Crystal  Space group  Case  Functional  Remark  Result  measured
AlBP2  Pmc21  -  SOGGA11-X  -  calculated VBM–CBM gap 2.83 eV  -
HfCuLiBr6  R3  -  r2SCAN+D3(BJ)  -  lattice parameter a 6.665 angstrom; unit-cell parameter c 18.81 angstrom; density 5.014 g/cm³; mean nearest-neighbour distance 2.478 angstrom; shortest Hf nearest-neighbour distance 2.544 angstrom; maximum first-shell bond length around hafnium 2.703 angstrom  -
GaFe2Zr  Fm-3m  in the unit cell of TiFe2Ga  r²SCAN  doubtful: a control may not isolate what it is meant to, or may not be quite as described  mean nearest-neighbour distance 2.505 angstrom; avg. NN distance at the Zr site (8 neighbors) 2.505 angstrom  -
Ta2VB2  P4/mbm  -  PBEsol  -  formation energy from the elements -0.79 eV per atom  -
CaSO4  Pmn21  -  r²SCAN  -  frequency of the lowest Γ-point optical mode (negative values denote imaginary frequencies) 91.17 cm-1  -
AlAgSr2  Fm-3m  -  LDA  -  frequency of the lowest Γ-point optical mode (negative values denote imaginary frequencies) 64.76 cm-1  -
Ag4HfMg  Cmmm  external pressure of 1.5 GPa  HSE03  -  calculated VBM–CBM gap 0.00 eV  -
ordered Si0.1Ge0.9  Cm  -  HSE06  -  average volume per atom 22.6 Å^3/atom  -
W7Ta2  P-3m1  -  PBEsol  -  frequency of the lowest Γ-point optical mode (negative values denote imaginary frequencies) 111.0 cm-1; phonon-limited basal-plane resistivity at 300 K 4.620 μΩ cm; c-axis electron-phonon resistivity at 300 K 5.168 μΩ cm; electron-phonon coupling strength λ 0.178; 300 K electron mean free path 23.84 nm  -
GaAgMg2Te4  I-42m  -  TM  -  average volume per atom 31.5 Å^3/atom  -
MgIn2GeN4  I-42m  -1.5% biaxial strain in the (100) plane  PET-OMAD-S (machine-learned potential)  without LO-TO splitting  highest optical phonon frequency at Γ 678 cm-1  -
In2Hf4CO  P-3m1  -  PBEsol  -  density of states within about 0.2 eV of the Fermi energy 0.469 states/eV per atom; G_Hill 77.95 GPa; aggregate Young's modulus Y (VRH) 197.7 GPa; C11 250.1 GPa; C12 75.03 GPa; C13 99.40 GPa  -
GaZn2Sc3  P-3m1  biaxially strained by -0.8% in the (0001) plane  HSE06  -  frequency of the lowest Γ-point optical mode (negative values denote imaginary frequencies) 106.8 cm-1  -
Al4NSb3  I-42m  +1.5% uniaxial strain along [110]  r²SCAN  -  calculated VBM–CBM gap 0.30 eV  -
M'-lutetium tantalate  -  biaxially strained by -2.4% in the (100) plane  HSE06  -  calculated VBM–CBM gap 5.66 eV  -
Ag2BiGaTe4  I-4  -  HSE06  -  average volume per atom 34.7 Å^3/atom  -
β-silicon nitride  -  -  LDA  -  calculated lowest direct band-gap energy E_dir 4.370 eV  Si3N4 (c (cubic), Fd-3m): band gap = 4.8 eV
PbCdCu2S2Se2  C2  [010]–[100] shear strain: +2.4%  PBEsol  -  density of states within about 0.2 eV of the Fermi energy 0.264 states/eV per atom; E_strain 1.104 meV per atom; shear stress 0.640 GPa  -
AlBN2  R3m  +2% biaxial strain in the (0001) plane  HSE06  -  calculated VBM–CBM gap 4.50 eV  -
V5Ge  Cmmm  -  PET-OMat-S (machine-learned potential)  -  formation energy from the elements -0.18 eV per atom  -
GaKGeSeS3  P1  -  PBEsol  -  bulk modulus 21 GPa  -
ZnPd3Li2  P4/mmm  -  PBEsol  -  frequency of the lowest Γ-point optical mode (negative values denote imaginary frequencies) 84.61 cm-1  -
Ac2Cs2Se3S  Pm  -  r²SCAN  -  average volume per atom 38.1 Å^3/atom  -
Si3Se4  C2/m  -  PET-OMAD-S (machine-learned potential)  without LO-TO splitting  highest optical phonon frequency at Γ 387 cm-1  -
PtZr2HfS8  C2/m  -  MVS  -  calculated lowest direct band-gap energy E_dir 1.030 eV  -
Al2TiSr3O9  P-3m1  -  vdW-DF-cx  doubtful: it includes the strain energy of another functional's geometry  formation energy from the elements -3.05 eV per atom  -
TiCuZn  P4mm  -  AM05  -  calculated VBM–CBM gap 0.00 eV  -
Si5CGe4  R3m  -3% uniaxial strain parallel to [0001]  r2SCAN+SOC  -  density of states within about 0.2 eV of the Fermi energy 0.051 states/eV per atom  -
CuRuSr2Si2  P-4m2  -  PBEsol  -  density of states within about 0.2 eV of the Fermi energy 0.549 states/eV per atom; G_Hill 24.47 GPa; aggregate Young's modulus Y (VRH) 57.71 GPa; C11 85.26 GPa; C12 9.43 GPa; C13 21.66 GPa  -
MnCuYGe2  I-4m2  -  PBEsol  -  formation energy from the elements -0.49 eV per atom  -
Nb4TiTaSi4  P4/m  biaxially strained by -0.5% in the (001) plane  SevenNet-0 (machine-learned potential)  -  frequency of the lowest Γ-point optical mode (negative values denote imaginary frequencies) 68.20 cm-1  -
Pt2B  Pnnm  -  HSE06  without LO-TO splitting  highest optical phonon frequency at Γ 600 cm-1  -